DFT (r2SCAN) gives diffusion of interstitial S in scandium trialuminide (Al₃Sc) (Pm3̄m) (highest-energy TS for 3D migration, S coordination: 3 Al + 2 Sc) a shortest sulfur-aluminum distance of 2.12 Å, a shortest sulfur-scandium distance of 2.40 Å, a distance from S to the nearest ideal Al lattice site of 1.50 Å and a site-to-site distance d for the S jump of 2.23 Å.
DFT (r2SCAN) predicts that S substituting for Cu at the (211) twin boundary in θ-CuAl2 (2.71 solute atoms per nm²) (remark: may include another fault beside the boundary; the solute changed the boundary's structure) has a shortest sulfur-aluminum distance of 2.27 Å, a sulfur solute charge by Bader partitioning of -1.86 e and a change in grain boundary normal expansion with respect to the clean boundary of 0.37 Å.